Q: What does BEEF-vdW give for the (100) surface of tetragonal Ru2CuO6 (P4_2/mnm, no. 136) (6.7-Å-thick slab) (remark: doubtful: it includes the strain energy of another functional's geometry)?
A: The γ_surf is 0.96 J m-2.

Q: What does PBEsol+DMFT give for a neutral native Cl interstitial in monoclinic AgTl2CrCl6 (C2/m, no. 12) (30-atom simulation cell)?
A: The maximum dynamically screened moment of a d shell in the paramagnetic state is 3.032 Bohr magnetons and the largest equal-time local magnetic moment of any d shell is 3.219 Bohr magnetons.

Task: estimate the HSEsol result for the (010) surface of Fe2Nb2O7 (C2/m) (12.1 Å film) (remark: doubtful: this k-mesh is coarse for a metal).
Answer: ionization potential 5.89 eV

Task: estimate the LDA result for 1T-platinum disulfide (remark: doubtful: it relaxed to a cell whose proportions differ from the given one's by over 8%).
Answer: elastic constant C44 67.61 GPa and ν_VRH 0.208

Task: estimate the r2SCAN+rVV10 result for a Sn-for-Mg substitution in tetragonal magnesium acetylide (P4_2/mnm, no. 136) (1 out of 8) (remark: doubtful: it includes the strain energy of another functional's geometry).
Answer: ΔE_sub 4.50 eV

Task: estimate the HSE06 result for a Nb-for-Sc substitution in hexagonal scandium monotelluride (P6_3/mmc, no. 194) (1 out of 16).
Answer: electronic density of states near the Fermi level (within about 0.4 eV) 0.468 states/eV per atom

Q: What does r2SCAN give for orthorhombic Cu2SiSe3 (Imm2, no. 44)?
A: The V/N is 20.7 Å^3/atom.

Task: estimate the HSE06 result for the (110) surface of tetragonal NiCuZnAl (P4mm, no. 99) (6.1-Å-thick slab).
Answer: E_vac − E_F 4.69 eV

Task: estimate the r2SCAN result for the (100) surface of tetragonal SrMn2C2 (I4/mmm, no. 139) (7.1-Å-thick slab).
Answer: ⟨d_NN⟩ 2.102 angstrom, z_max − z_min of the slab's atomic positions 5.287 angstrom and shortest nearest-neighbor distance 1.874 angstrom

Q: What does r2SCAN+SOC give for the (001) surface of filled beta-Mn-type Mo3Pd2N (8.5-Å-thick slab)?
A: The electronic density of states near the Fermi level (within about 0.2 eV) is 0.725 states/eV per atom.

Q: What does PBEsol give for the (101) surface of tetragonal Ca5PdAg4 (P4/mmm, no. 123) (7.1-Å-thick slab)?
A: The E_vac − E_F is 3.30 eV.

Task: estimate the rev-vdW-DF2 result for the (010) surface of monoclinic BaAs3 (P2_1/c, no. 14) (7.8-Å-thick slab) (remark: doubtful: it includes the strain energy of another functional's geometry).
Answer: γ_surf 0.55 J m-2

Q: What does LDA give for Cl substituting for S (site 2 of 2) in Sc6Ge2PS3 (P-1) (1 in 9) (remark: doubtful: it includes the strain energy of another functional's geometry)?
A: The ΔE_sub is 0.97 eV.

Q: What does PBEsol give for a neutral vacancy on the Sc sublattice in hexagonal Sc2AsTe (P6_3/mmc, no. 194) (32-atom simulation cell) (remark: doubtful: the average over energy may be far from the value at the Fermi level itself, and can even change the other way)?
A: The electronic density of states near the Fermi level (within about 0.4 eV) is 0.401 states/eV per atom.

Q: What does PBEsol give for zinc blende ZnS?
A: The ε(0) is 9.0.
Measurements on ZnS (F-43m) find a static permittivity of 8.37 (cubic, single crystal, 298 K).

Q: What does PET-OMat-S (machine-learned potential) give for tetragonal Pd4Fe3Pt5Co4Ni4 (I4mm, no. 107)?
A: The polycrystalline transverse sound velocity is 2.350 km s⁻¹ and the θ_D from elastic constants is 332.0 K.

Task: estimate the SG4 result for Zn substituting for In (site 3 of 3) in In7GaAs8 (I-4m2) (1 in 14).
Answer: ΔE_sub 0.46 eV

Q: What does HISS give for the (100) surface of tetragonal Fe8Pt (I4/mmm, no. 139) (12.8-Å-thick slab)?
A: The magnetic moment per atom is 2.67 μB/atom.

Q: What does BEEF-vdW give for monoclinic Ba4SbS2 (P2_1/m, no. 11)?
A: The electronic density of states near the Fermi level (within about 0.4 eV) is 0.565 states/eV per atom.

Q: What does HSE12s give for the (100) surface of Sc2Cu2Zn3 (C2/m) (12.5 Å film)?
A: The E_vac − E_F is 3.39 eV.

Q: What does PBEsol give for orthorhombic indium(I) selenide (Cmcm, no. 63)?
A: The formation enthalpy is -0.29 eV atom⁻¹.

Task: estimate the PBEsol result for Pt substituting for Ag (site 1 of 3) in Ba2Ag4Zn3Ga (C222) (1 in 12).
Answer: electronic density of states near the Fermi level (within about 0.4 eV) 0.495 states/eV per atom

Q: What does OFR2 give for orthorhombic La4Pt3Au (Pmm2, no. 25)?
A: The electronic density of states near the Fermi level (within about 0.4 eV) is 0.784 states/eV per atom.

Q: What does r2SCAN+rVV10 give for an O-for-S substitution (next to 1 Mn and 2 Nb) in a sheet of NbMn2S6 (1 out of 18)?
A: The electronic density of states near the Fermi level (within about 0.4 eV) is 0.267 states/eV per atom, the spin polarisation in the vicinity of the Fermi level is -41.23 % and the highest spin magnetic moment among all atomic sites is 2.947 Bohr magnetons.